{"compound": "tetragonal Ba2ZrSnO6", "space_group": "No. 123", "system": "neutral Ba-site vacancy (V_Ba), 30 atoms/cell", "method": "r²SCAN", "average outward movement of the atoms coordinating the defect site [Å]": 0.094, "maximum host-atom displacement Δr_max [Å]": 0.117}
{"compound": "(010) orthorhombic VPd6Cu5 surface", "space_group": "No. 65", "system": "11.7 Å slab", "method": "PBEsol", "surface energy γ [J/m²]": 1.79}
{"compound": "chalcopyrite CuAlSe2", "space_group": "I-42d", "system": "Ni substituting for Cu, 25% Ni", "method": "PBEsol+SOC", "calculated HOMO-LUMO gap [eV]": 0.000}
{"compound": "monoclinic MgBiS2Br", "space_group": "No. 12", "method": "vdW-DF-C09", "average electron effective mass [m_0]": 0.38}
{"compound": "Sn3Ge5Se8", "space_group": "Cm", "method": "LDA", "orientationally averaged effective hole mass (harmonic average) [m_0]": 0.437}
{"compound": "orthorhombic Ti4GeN2", "space_group": "No. 63", "method": "TASK", "DOS within ~0.4 eV of E_F [states/eV per atom]": 0.446}
{"compound": "(100) orthorhombic Ni5Sn surface", "space_group": "No. 65", "system": "7.3 Å slab", "method": "PBEsol", "net spin moment [μ_B/atom]": 0.15}
{"compound": "AlNbO4", "space_group": "I41md", "system": "(110) surface, 9.1 Å film", "method": "r²SCAN", "surface energy γ [J/m²]": 1.06}